Calculated properties

Crystal, Symmetry, Case, Method, Remark, Result
MgNH(10-10) surface, P6/m, H termination above MgN, DFT (r2SCAN), -, energy of occupied surface states above the valence band maximum 0.20 eV; directionally averaged tensile surface stress 0.2 N/m
Ag3HfF7, Cm, "Ag vacancy (V_Ag), on the 4b lattice site at 0.01, 0.21, 0.6", r2SCAN with HSE06 band edges, further charges may be stable, number of unpaired electrons in the 0 charge state 1; number of unpaired electrons in the -1 charge state 0.00
Ba4In2O7(151) surface, Cmcm, half a plane of Ba termination above InO2, r2SCAN+rVV10, -, surface energy 0.77 J m⁻²
La2O3, -, "Ag hopping between interstitial positions, hexagonal, charge state +1", RPA+ on r2SCAN's orbitals, this method missed its lab check, E_mig (within the (0 0 1) plane) 1.08 eV